Simulation summary

r2SCAN molecular dynamics predicts that one impact of a neutral 15 eV Ar atom on W(110) surface, bare before 14.2 O per nm² were added (incident along the normal, aimed at a point 0.1 Å from the middle of the widest gap between the top atoms, on a line that passes 1.47 Å from O 1.2 Å above the top and 1.59 Å from O 1.2 Å above the top, slab at 0 K) (remark: one trajectory, not a mean) has an Ar projectile depth at deepest penetration (from the topmost host atom, positive downward) of -1.64 Å, a r_min(projectile–O) over the trajectory of 1.96 Å, a r_min(projectile–W) over the trajectory of 2.05 Å, a highest recoil energy among the slab's tungsten atoms of 0.77 eV and a highest recoil energy among the slab's oxygen atoms of 1.27 eV. r2SCAN molecular dynamics predicts that one impact of a neutral 25 eV Ar atom on bare a-InGaZnO4 surface (θ_i = 0°, aim point 0.1 Å off the centre of the largest gap between the top atoms, impact parameters 1.13 Å to O (1.8 Å below the top) and 1.83 Å to Zn (2.4 Å below the top), T = 0 K) (remark: one trajectory, not a mean; a learned potential made the glass) has an Ar projectile depth at deepest penetration (from the topmost host atom, positive downward) of 3.08 Å, a r_min(projectile–Ga) over the trajectory of 2.80 Å, a r_min(projectile–In) over the trajectory of 1.89 Å, a r_min(projectile–O) over the trajectory of 1.77 Å and a r_min(projectile–Zn) over the trajectory of 1.82 Å. r2SCAN molecular dynamics predicts that one impact of a neutral 15 eV Ar atom on chlorinated m-HfO2(-111) with 2.3 singly coordinated and 6.9 bridging Cl per nm² (incident along the normal, aimed at a point 0.1 Å from the highest Hf atom, on a line that passes 0.10 Å from Hf at the top and 1.27 Å from O 1.5 Å below the top, slab at 0 K) (remark: one trajectory, not a mean) has an Ar projectile depth at deepest penetration (from the topmost host atom, positive downward) of -1.74 Å, a r_min(projectile–Cl) over the trajectory of 2.28 Å, a r_min(projectile–Hf) over the trajectory of 1.84 Å, a r_min(projectile–O) over the trajectory of 2.57 Å, a highest recoil energy among the slab's oxygen atoms of 0.19 eV and a highest recoil energy among the slab's hafnium atoms of 3.12 eV. r2SCAN molecular dynamics gives one impact of a neutral 25 eV Ar atom on Si(111), with one CH3 on each top Si atom (incident along the normal, aimed at a point 0.1 Å from the highest Si atom, on a line that passes 0.96 Å from H 2.3 Å above the top and 0.99 Å from H 2.3 Å above the top, slab at 0 K) (remark: one trajectory, not a mean) an Ar projectile depth at deepest penetration (from the topmost host atom, positive downward) of -2.61 Å, a r_min(projectile–C) over the trajectory of 1.70 Å, a r_min(projectile–H) over the trajectory of 1.84 Å, a r_min(projectile–Si) over the trajectory of 3.14 Å, a highest recoil energy among the slab's silicon atoms of 12.86 eV and a highest recoil energy among the slab's carbon atoms of 3.93 eV. r2SCAN molecular dynamics predicts that one impact of a neutral 15 eV Ar atom on amorphous Al2O3 with fluorine, reconstructed (normal incidence, aimed 0.1 Å from the highest atom (F), path passing 0.07 Å from F 1.3 Å above the top and 0.98 Å from Al at the top, slab at 0 K) (remark: one trajectory, not a mean; a learned potential made the glass) has an Ar projectile depth at deepest penetration (from the topmost host atom, positive downward) of -0.76 Å, a r_min(projectile–Al) over the trajectory of 2.88 Å, a r_min(projectile–F) over the trajectory of 1.68 Å and a r_min(projectile–O) over the trajectory of 2.68 Å. r2SCAN molecular dynamics gives one impact of a neutral 15 eV Ar atom on bare MgO(100) (incident along the normal, aimed at a point 0.1 Å from the middle of the widest gap between the top atoms, on a line that passes 1.40 Å from O at the top and 1.45 Å from Mg at the top, slab at 0 K) (remark: one trajectory, not a mean) an Ar projectile depth at deepest penetration (from the topmost host atom, positive downward) of -0.73 Å, a r_min(projectile–Mg) over the trajectory of 1.90 Å and a r_min(projectile–O) over the trajectory of 2.01 Å. r2SCAN molecular dynamics gives one impact of a neutral 25 eV Ar atom on amorphous SiO2 with 4.1 Si-CH3 per nm² (perpendicular impact 0.1 Å from the middle of the biggest gap between the top atoms, trajectory 1.83 Å from O 1.7 Å under the top and 1.53 Å from O 2.5 Å under the top, substrate T = 0 K) (remark: one trajectory, not a mean; a learned potential made the glass) an Ar projectile depth at deepest penetration (from the topmost host atom, positive downward) of 2.77 Å, a r_min(projectile–C) over the trajectory of 2.85 Å, a r_min(projectile–H) over the trajectory of 2.13 Å, a r_min(projectile–O) over the trajectory of 1.77 Å and a r_min(projectile–Si) over the trajectory of 1.76 Å. r2SCAN molecular dynamics gives one impact of a neutral 35 eV Ar atom on bare Cu(111) (incident along the normal, aimed at a point 0.1 Å from the middle of the widest gap between the top atoms, on a line that passes 1.36 Å from Cu at the top and 1.47 Å from Cu at the top, slab at 0 K) (remark: one trajectory, not a mean) an Ar projectile depth at deepest penetration (from the topmost host atom, positive downward) of 0.87 Å, a r_min(projectile–Cu) over the trajectory of 1.58 Å and a highest recoil energy among the slab's copper atoms of 6.81 eV.